PBEsol on HSE06 geometries predicts that the N<sub>i</sub>–N<sub>i</sub> pair in aluminum nitride (AlN) (charge +1, spin 1/2, about C1 symmetry, nucleus: Al with 5 N at 1.78 to 2.28 Å, 2.28 Å from the atom with the most spin) has a ²⁷Al quadrupolar coupling constant of -17.5 MHz and a local spin population from Voronoi analysis of 0.010 electrons.
DFT-HSE06 predicts that the point defect Co<sub>i</sub> in corundum (aluminium oxide) (charge 0, spin 1/2, about C1 symmetry, nucleus: Al with 6 O at 1.89 to 1.95 Å, 2.31 Å from the atom with the most spin) (remark: this charge is never the stable one) has a ²⁷Al quadrupolar coupling constant of -3.83 MHz, an EFG asymmetry (V<sub>xx</sub> − V<sub>yy</sub>)/V<sub>zz</sub> of 0.63, a local spin population from Voronoi analysis of -0.004 electrons, a s contribution to the site's PAW-sphere spin magnetisation of -0.001 electrons, an integrated p spin density inside the atomic PAW sphere of -0.002 electrons and an atomic d spin population ρ<sub>d</sub> (PAW sphere) of -0.001 electrons.